TaWMoP3 [R3], neutral W self-interstitial, 24-site supercell by DFT (r2SCAN) => density of states within about 0.4 eV of the Fermi level 0.407 states/eV per atom
AgC2N3 [Pnma], Te substituting for Ag, 1 in 8 by DSH (remark: doubtful) => net spin moment of the cell 1 μB
Hf3Ru2Ni [P4/mmm], (110) surface, 4.5 Å film by DFT (r2SCAN) => mean distance to the nearest neighbour 2.573 Å, distance between the film's outermost nuclei 2.243 Å, shortest distance between two atoms 2.532 Å
Fe8Al5ZnGe2 [I4mm], middle pair by hybrid DFT (HSE06) => density of states within about 0.4 eV of the Fermi level 0.276 states/eV per atom, spin polarisation near the Fermi level -13.09 %, net spin moment of the cell 19.36 μB, largest spin moment on one atom 3.041 μB